Calculations on Ge on Mo's site in 2H-MoTe2 in P63/mmc with HSE06 (remark: not converged with the cell's size) yield a zero-phonon line energy E_ZPL for capture of a hole by the defect with charge -1 of 0.63 eV, a lattice relaxation energy for hole capture by the -1 charge state of 0.10 eV, an average phonon energy for hole capture in charge state -1 of 13 meV, a HR factor S, lower limit (h⁺ capture, charge state -1) of 7.5, a classical barrier height Eb for nonradiative h⁺ capture at q = -1 of 0.74 eV and a PL band maximum ħω_max for radiative capture of a VBM hole in charge state -1 of 0.54 eV. Calculations on an O atom (neighbours Zn at 2.02 Å (which has 4 O), In at 2.07 Å (6 O), Zn at 2.10 Å (5 O), In at 2.12 Å (5 O)) in amorphous InGaZnO4 (cooled at 3 K/ps) (defect-free, quenched sample 6, 1 eV broadening, energy scale calibrated to ZnO's measured peak) with r2SCAN with a full core hole (remark: such values missed their lab check; a learned potential made the glass) yield an O K-edge NEXAFS peak position (5th of 5) of 544.3 eV. With RPBE on r2SCAN+rVV10 geometries, we obtain for a shorted capacitor of tetragonal (P42/nmc) Hf0.5Zr0.5O2 (100) between RuAl(110) electrodes (8 cation planes thick, ordered alloy, clamped to the polar phase's lattice, pseudocubic indices, fourfold axis in the plane along the polar phase's long axis, CsCl-type RuAl strained to fit the film, abrupt single-domain model) (remark: not checked against measurements) an energy difference ΔE with respect to the equivalent polar-film capacitor of 66 meV per formula unit and an interface and electrostatic-field part of the energy difference from the polar capacitor of 0.02 J/m^2. Calculations on interstitial N in monoclinic ZrO2 in P21/c (net spin 1 μB at charge +4 and 0 μB at charge +3, in a metastable form at charge +3) with DD-r2SCAN (remark: one charge is never the lowest (negative U)) yield a (+4/+3) transition level above the valence band of 1.17 eV and a (+4/+3) transition level below the conduction band of 4.84 eV. Calculations on the reaction Si-O + HBr → Si-Br + H-O of one molecule with one Si-O bond in amorphous SiOₓ with x = 1.75 (modelled as Si40O70) (at one 1.62 Å bond picked as typical, with the attacked Si bonded to 4 O, and the leaving O to 2 Si at an angle of 127° to the bond) with transition-state theory on r2SCAN+rVV10 (remark: not checked against measurements; the glass is a bond-switching model; may be several orders of magnitude too high; rough, as the saddle's unstable mode wasn't resolved; the attacked bond doesn't fully break; no tunnelling or back reaction) yield a base-10 logarithm of the unimolecular rate constant in s⁻¹ for reaction of the pre-reactive complex at 25 °C of -19.1 and a reaction rate per bond at 25 °C in equilibrium with a gas reservoir at 1 bar (log10 of the value in s⁻¹) of -24.6. With HSE06 on r2SCAN+rVV10 geometries, we obtain for elemental phosphorus in Cmce, orthorhombic (orthorhombic black phosphorus, a < c < b setting, relaxed uniaxial [100] tension) (remark: the same calculation in r2SCAN+rVV10 missed its lab check; in r2SCAN+rVV10 an instability sets in before the peak) an ideal tensile strength, estimated at r2SCAN+rVV10's peak strain of 23.7 GPa. Calculations on an added Al atom (bonded to 3 O at 1.79 to 1.87 Å; 3.2 Å into the monoclinic HfO2(001) from the electrode's outer plane) at Al on Hf's site (3.2 Å into the monoclinic HfO2(001) from the electrode's outer plane) in a stack of TaN(001)/m-HfO2(001)/TaN(001) MIM structure with r2SCAN ΔSCF (remark: atoms' shifts narrowly missed their lab check; one small model of the interface; the stack has a lower, rebuilt form; includes a wider rearrangement of the stack; atoms move off their sites; the oxide's binding energies are probably too high) yield an Al 2p XPS peak position in binding energy (EF = 0, calibrated to one measured peak) of 74.61 eV. Calculations on the band of the Si-O stretch of OH bonded to Si (the lower in wavenumber of 2 such; one mode per cell) at the reacting site after the step O-H* + SiMe2(NMe2)2 → O-SiMe(NMe2)2* + CH4 on hydroxylated α-cristobalite SiO2(101) (single silanols, 4.9 OH/nm²) (lateral cell size 1.6 nm²) with rev-vdW-DF2 (remark: the product may have lower forms) yield a mean bond distance of the stretching bonds of 1.646 Å.